First-principles data

An oxygen self-interstitial (O_i) in hexagonal La2O3 (P-3m1, No. 164) (total magnetic moment 1 μB for q = +1 and 0 μB for q = 0) was studied in HISS (remark: one charge is never the lowest (negative U); the carrier changes its orbital on the way; such barriers missed their lab check, and real ones can be far lower), where its electron capture barrier from Marcus theory (initial charge state +1) equals 2.50 eV.